First-principles data

formula, space group, case, functional, remark, result
Si2H6/CoSi2(111) (Si-terminated) with 4.0 Cp/nm² preadsorbed, -, lateral cell area: 1.49 nm², optB88-vdW//rev-vdW-DF2, the same calculation in rev-vdW-DF2 missed its lab check on clean surfaces; the layer has a lower arrangement that the search missed; the clean surface's cell may differ in width, change in adsorption energy relative to the clean surface (positive = weaker binding) -0.12 eV
alpha-Al2O3, "R-3c, no. 167", "nearest-neighbor Ge_Al–N_O pair, charge -1, spin 1/2, about C1 symmetry, nucleus: Ge with 1 N at 1.79 Å and 4 O at 1.98 to 2.21 Å, part of the defect and with the most spin", DD-PBE0 on HSE06 geometries, this charge is never the stable one, ⁷³Ge NQCC (eQV_zz/h) 114 MHz; spin-up minus spin-down electron count in the atom's Voronoi cell 0.432 electrons
H-terminated Si(110) (apart from the reaction site), -, "band of the rock of SiH3 bonded to Si (mixed with the motion of the slab's own bonds; 2 modes per cell) at the reacting site after the step SiH4(g) → SiH3* + H* (at two bonded surface atoms (bare Si and bare Si)), A_cell = 1.3 nm²", r2SCAN+rVV10, not checked against measurements; the product may have lower forms, infrared band strength per cell for out-of-plane polarisation 0.9 km/mol
antipolar orthorhombic (Pbca) HfO2 with Be on 3.12% of the cation sites and compensating vacancies on 1.56% of the O sites, -, "clamped to the polar phase's (111) plane at +2% biaxial strain, in its own lowest orientation, one quasi-random Hf31BeO63 cell", r2SCAN, not checked against measurements, pseudocubic short-axis length 5.073 angstrom; intermediate axis length of the pseudocubic unit cell 5.087 angstrom; pseudocubic long-axis length 5.279 angstrom
bare TiN(100), -, "Zr atom (in C6H18N3Zr; bonded to 3 N, and to N of the surface) of the adsorbed product of the step Zr(NMe2)4 → Zr(NMe2)3* + NMe2*, coverage 0.86 per nm²", RPBE ΔSCF on r2SCAN+rVV10 geometries, not checked against measurements; the program warned about the relaxation's electronic state; the product may have lower forms; less sure for a transition metal in a compound, "core-level Zr 3d5/2 binding-energy shift (relative to Zr bonded to 4 N in gaseous Zr(NMe2)4, after adding the adsorbate-free surface's work function) -2.45 eV"
restructured bare (0001)-oriented beta-Si3N4 surface after exchanging 2.0 × 10¹⁴ N atoms/cm² for 3 Br apiece, -, A = 1.50 nm² per surface cell, r2SCAN+rVV10, "a rebuilt layer, which a real surface needn't reach", "initial-state mean Bader charge of the surface silicon atoms that go on to bond 1 added Br 3.09 e; post-modification mean Bader charge of surface Si bound to 1 added Br 3.11 e; mean interatomic distance, prior to modification, along the Si–N back bonds that stay intact, for surface Si binding 1 added Br 1.771 angstrom; avg. Si-N back bond length, modified surface, intact bonds, surface Si with 1 added Br 1.732 angstrom"
amorphous SiO2 with a surface OH density of 4.1 nm⁻², -, "O atom (in ClOV; bonded to V; accepting an H bond from O) of the adsorbed product of the step O-H* + O-VOCl2* → (O)2VOCl* + HCl (earlier: VOCl3 binds at O-H and loses Cl as HCl), surface coverage 0.69 nm⁻²", r2SCAN ΔSCF on r2SCAN+rVV10 geometries, "its lab check passed, but had no case like this; one small patch, and a learned potential made the glass; the surface is metastable, as it has a lower form; the product may have lower forms", binding energy Eb of the oxygen 1s level with respect to the vacuum level of the surface without adsorbates (calibrated to one measured line) 537.56 eV; O 1s core-level shift with respect to the substrate line -0.64 eV; initial-state O 1s chemical shift referenced to the substrate signal 0.75 eV; final-state component of the O 1s CLS (referenced to the substrate line) -1.39 eV
adsorbate-free Ge(100) with tilted dimers in a p(2×2) arrangement, -, "band of the Mo-Cl stretch of Cl bonded to Mo (one mode per cell) at the reacting site before the step MoO2Cl* → MoO2* + Cl* (earlier: MoO2Cl2 dissociates at its bond to Cl), A_cell = 1.3 nm²", r2SCAN+rVV10, -, ν̃_harm 408 1/cm
4H-CSi, -, "complex formed by fluorine on the carbon site and vanadium on the silicon site, 4H polytype, charge +1, spin 3/2, on the hexagonal site of C and the quasi-cubic site of Si, about C1 symmetry, nucleus: Si with 4 C at 1.85 to 1.89 Å, 3.08 Å from the atom with the most spin", r2SCAN on HSE06 geometries, this charge is never the stable one; a state with opposed spins is lower; the ground state is unsure, spin-up minus spin-down electron count in the atom's Voronoi cell 0.020 electrons
hydroxylated (-111)-oriented monoclinic HfO2 surface with 2.3 × 10¹⁴ terminal and 2.3 × 10¹⁴ bridging OH per cm², -, "band of the O-H stretch of hydrogen-bonded OH bonded to two Hf (one mode per cell) at the reacting site before the step O-H* + O-Hf(OH)3* → (O)2Hf(OH)2* + H2O (earlier: HfCl4 binds at O-H and loses Cl as HCl, then H2O replaces the grafted group's Cl with OH, releasing HCl (three times)), A_cell = 1.3 nm²", PBEsol, -, ⟨d⟩ of the stretching bonds 1.036 angstrom
a-In-Zn-O (cation ratio In:Zn = 5:1), -, "O atom (bonded to 3 In; 3.54 Å from the defect) at an O vacancy holding one H (charge +1; as H on metal; the missing O was bonded to 2 In and 2 Zn; nearest metals Zn at 1.9 Å, In at 2.2 Å, In at 2.3 Å, Zn at 2.7 Å and In at 3.8 Å)", r2SCAN, such values missed their lab check; a learned potential made the glass, NQCC C_Q for ¹⁷O 3.01 MHz; asymmetry parameter η of the electric field gradient tensor 0.77
a-In-Ga-O (cation ratio In:Ga = 1:1), -, "In atom (bonded to 5 O; 3.78 Å from the defect) at interstitial H (charge +1; as a hydroxyl; nearest metals Ga at 2.5 Å, In at 2.6 Å, In at 2.9 Å, Ga at 3.1 Å and Ga at 3.2 Å)", r2SCAN, "not checked against measurements; a learned potential made the glass; without the cell's charged background, about 0.2 eV higher per unit of positive charge; with the core hole its sign may differ", "ΔEB(In 1s, initial state) with respect to the pristine-film In average 0.22 eV; change in the atom's initial-state In 1s binding energy on introducing the defect 0.02 eV"
amorphous In-Ga-Zn oxide (In:Ga:Zn = 5:1:3), -, "In atom (bonded to 5 O; 3.36 Å from the defect) at an O vacancy with one H 2.5 Å away (charge -1; as H on metal; the missing O was bonded to 3 In and 1 Zn; the metals nearest to the vacant site are In at 1.6 Å, In at 1.8 Å, Zn at 2.7 Å, In at 2.7 Å and In at 3.3 Å)", HSE06 on r2SCAN geometries, "such values missed their lab check, which had only other elements; a learned potential made the glass; metals trap two of the electrons, and in HSE06 such forms are almost never as stable as charge +1", ¹¹⁵In quadrupolar coupling constant C_Q -196 MHz
Nb, "Im-3m, no. 229", "chlorine diffusing interstitially, in 1 bar HCl + 1 bar H2, dilute limit assumed, compound phases excluded", PBEsol + harmonic transition-state theory on rescaled r2SCAN geometries and vibrations, not checked against measurements, log10 permeability in atoms/(m·s) at 100 °C -21.8; log10 permeability in atoms/(m·s) at 400 °C -4.5; log10 permeability in atoms/(m·s) at 800 °C 3.6
"one Zr atom on free-standing monolayer 1T-HfSe2 with two Se vacancies, one in each face and as close as they can be", -, at the transition state for passing through, r2SCAN+rVV10, -, vertical distance from the sheet midplane 1.18 angstrom; Bader partial charge of zirconium 0.83 e; shortest zirconium–selenium distance 2.82 angstrom; shortest zirconium–hafnium distance 2.82 angstrom; E_def of the sheet 1.00 eV
amorphous InGaZnO4 surface with 6.9 OH groups per nm², -, "band of the symmetric C-H stretch of CH2 bonded to C and O (3 modes per cell) at the reacting site after the step O-H* + Si(OEt)4 → O-Si(OEt)3* + EtOH, A_cell = 1.2 nm²", rev-vdW-DF2, "such values missed their lab check in r2SCAN+rVV10; one small patch, and a learned potential made the glass; the product may have lower forms", harmonic freq. (intensity-weighted avg.) 2927 1/cm
HfSiO4, I41/amd, "La on Hf's site next to La on Hf's site, charge -1, spin 1/2, about C2h symmetry, nucleus: Si with 4 O at 1.60 to 1.61 Å, 1.61 Å from the atom with the most spin, mean of 2 alike", PBEsol on HSE06 geometries, the isotropic part lacks core polarization, isotropic hyperfine interaction with the ²⁹Si nucleus 10.0 MHz; ²⁹Si anisotropic hyperfine parameter b (with A∥ = a + 2b) -0.36 MHz
Pca2_1 Hf0.5Zr0.5O2(001) ferroelectric capacitor with Si-terminated CoSi2(001) electrodes under short-circuit boundary conditions, -, "8 cation planes thick, ordered alloy, fluorite-type CoSi2 strained to fit the film, abrupt single-domain model, polarization counted from cubic fluorite, with 1/2 O removed and 1/2 N added for each outermost cation at its top interface, polarized toward the top interface", RPBE on r2SCAN+rVV10 geometries, not checked against measurements; the electrode is strained by up to 5.1%, top-contact Schottky barrier for electrons minus that of the stoichiometric contact 0.49 eV
reaction Ru(Me-amd)2(CO)2* → Ru(CH3NC(CH3)NCH2)(Me-amd)(CO)2* + H* on Al-terminated RuAl(100) precovered with 22.3 Ru per nm², -, "1.61 nm² cell, Me-amd: N,N'-dimethylacetamidinate", optB88-vdW//rev-vdW-DF2, the same calculation in rev-vdW-DF2 missed its lab check on clean surfaces' barriers; an adsorbed state may be short-lived; the search may have missed a lower arrangement of the layer, activation energy from the adsorbed reactant 0.54 eV
reaction Ir(EtCp)(chd)* → Ir(cyclo[CH2CHCHCHCHCH])(EtCp)* + H* on Ir(211) precovered with 1.6 (EtCp) per nm², -, "1.82 nm² cell, chd: 1,3-cyclohexadiene", optB88-vdW//rev-vdW-DF2, the same calculation in rev-vdW-DF2 missed its lab check on clean surfaces' barriers; it binds differently on the clean surface; the clean surface's value is doubtful, "TS energy shift, covered minus clean surface, gas-referenced 2.25 eV"
gas-phase dissociation PdCp2 → PdCp + Cp, -, -, ωB97M-V//ωB97X-D3(BJ), not checked against measurements; a ground state's spin is unsure; a structure keeps a stray imaginary mode, ΔE_diss(0 K) 2.31 eV
AlRh, "Pm-3m, no. 221", "vacancy-mediated germanium diffusion, occupying the Al lattice site, associated with a missing Al atom", optB86b-vdW on r2SCAN geometries, the same calculation in r2SCAN missed its lab check; an upper bound, activation energy for diffusion with a frozen-in vacancy concentration 1.71 eV
fluorinated m-ZrO2(-111) with 18.0 F/nm², -, "reaction Zr(CH3COO)3* + F* → Zr vacancy + ZrF(CH3COO)3(g) at a top Zr atom (originally bonded to 6 F; already out on the surface, 6.4 Å from its lattice site), on a reconstructed surface, cell area 1.33 nm²", HSE06-D3(BJ)//r2SCAN+rVV10, "not checked against measurements; includes a rearrangement of the surface; the surface has many rebuilt forms, and lower ones may exist; the surface is metastable, as it has a lower form", energy to desorb the etch product 4.34 eV
amorphous In-Ga-Zn oxide (In:Ga:Zn = 2:3:1), -, "O atom (bonded to 3 Ga; 2.55 Å from the defect) at interstitial H (charge -1; as H on metal; nearest metals Ga at 1.5 Å, Ga at 2.4 Å, Ga at 2.8 Å, Ga at 3.1 Å and Ga at 3.3 Å)", LAK on r2SCAN geometries, such values missed their lab check; a learned potential made the glass; usually not the lowest form at this charge; includes a lasting rearrangement of the glass, NQCC C_Q for ¹⁷O 4.18 MHz